DFT results

According to r2SCAN meta-GGA, TaC (Fm-3m, No. 225) (under (001)[110] shear, all other stress components relaxed) has an initial shear modulus of 191 GPa.
According to r2SCAN meta-GGA, InN (P6_3mc, No. 186) (wurtzite-type, sheared along [-12-10] on (10-10) with the remaining stresses relaxed to zero) has an initial shear modulus of 57 GPa.
At the r2SCAN meta-GGA level, Ni2Al3 (P-3m1, No. 164) (D5₁₃ lattice, sheared in [-12-10] on (10-11) with the cell free to relax all other stresses) (remark: the indices depend on the axes' setting, which may be turned 180° about c from the usual one) shows an initial shear modulus of 96 GPa.
At the r2SCAN+rVV10 level, WS2 (P6_3/mmc, No. 194) (2H, (0001)[1-100] shear, all other stress components relaxed) shows an initial shear modulus of 16.8 GPa.
According to r2SCAN meta-GGA, MgF2 (P42/mnm) (rutile-type structure, in shear on (001) along [010], other stresses relaxed) has an initial shear modulus of 58 GPa.